First-principles data

Formula	Symmetry	Case	Method	Remark	Result
ZrIrGa2	Cmcm	-	DFT (PBEsol)	-	volume 16 Å3/atom
Y3Rh2Au3	P-62m	(10-10) surface, d_slab = 18.5 Å	DFT (PBEsol)	-	surface energy 1.6 J m-2
Fe3Si4	C2/m	(010) surface, d_slab = 9.0 Å	DFT (LDA)	-	magnetic moment 0.4 μ_B/atom
Ca2RhGeSn	C2/m	neutral Ge vacancy, 30-atom cell, from the pure elements	MACE-MPA-0 (machine-learned potential)	-	energy of formation 2.0 eV
EuAu2Ge2	I4/mmm	(100) surface, d_slab = 6.6 Å	HISS	doubtful: it includes the strain energy of another functional's geometry	surface energy 0.9 J m-2
AgCuIn2Se4	I-42m	-	hybrid DFT (HSE06)	doubtful: it includes the strain energy of another functional's geometry	E_form -0.6 eV/atom
Co3Si2	P-3m1	(10-10) surface, d_slab = 9.7 Å	DFT (r2SCAN)	doubtful: it includes the strain energy of another functional's geometry	surface energy 3.1 J m-2
W5GeSi9	I4mm	Nb substituting for W (site 1 of 5), with 20% niobium	DFT (PBEsol)	-	density of states within about 0.4 eV of the Fermi energy 0.194 states/eV per atom
Hf3Ir2PdZnIn2	Amm2	-	DFT (PBEsol)	-	density of states within about 0.4 eV of the Fermi energy 0.483 states/eV per atom
In3Si3PTe8	P1	middle impurity pair	vdW-DF-cx	doubtful: the moment doesn't fit the electron count, so bands are partly filled on this k-mesh	calculated widest DOS gap near the Fermi level E_F 0.237 eV; calculated highest occupied to lowest unoccupied eigenvalue gap 0.000 eV
Sc2In3AlN6	P2/m	Ge substituting for In (site 1 of 2), 1 out of 6	BEEF-vdW	-	ΔE_sub 0.5 eV
Cd3Hg3S4Se2	P1	-	hybrid DFT (HSE06)	-	unit cell dimension a 7.329 angstrom; b 7.351 angstrom; lattice parameter c 7.352 angstrom; D_calc 6.293 g/cm^3; mean nearest-neighbour distance 2.576 angstrom; average bond length from Hg to its 4 closest atoms 2.603 angstrom